First-principles data

TaRuPtNi (Pmmm) / MACE-MPA-0 (machine-learned potential) / ΔE_f: -0.48 eV atom⁻¹
Zr3Mn3Co3Si2Ge (Imm2, No. 44) / DFT-PBEsol / ΔE_f: -0.44 eV atom⁻¹